First-principles data

r²SCAN gives Co3PtSi4 in R3 (remark: doubtful: the average over energy may be far from the value at the Fermi level itself, and can even change the other way) a mean density of states in a window of roughly ±0.4 eV centred on EF of 0.341 states/eV per atom.
optB88-vdW gives a sheet of Mo3SSe5 in Cm (1 layer) (remark: doubtful) an ionization energy of 5.38 eV.
PBEsol predicts that a (100) slab of Hf2CSi in Imm2 (9.3 Å film) has a specific surface energy of 1.99 J/m².
PBEsol gives ferroelectric LiTaO3 in R3c a static dielectric constant κ of 40.9. As measured, it has a static permittivity of 47 (298 K).
PW91 gives N_{O} (site 1 of 2) in HfZrSi2O8 in I-4 (1 in 16) (remark: doubtful: it includes the strain energy of another functional's geometry) a substitution energy of 4.49 eV.
PET-OMAD-S (machine-learned potential) gives Hf4ZnSi in I422 (remark: without LO-TO splitting) a highest optical phonon frequency at Γ of 309 cm^-1.
PBE gives a sheet of NbSnS4 in P2/m (2 layers) a mean density of states in a window of roughly ±0.2 eV centred on EF of 0.420 states/eV per atom.
PBE predicts that CrW in Pm-3m (remark: doubtful) has a ρ of 14.13 g/cm³, a mean NN distance of 2.621 Å, an average nearest-neighbor distance around Cr (CN = 8) of 2.621 Å and an average nearest-neighbor distance around W (CN = 8) of 2.621 Å.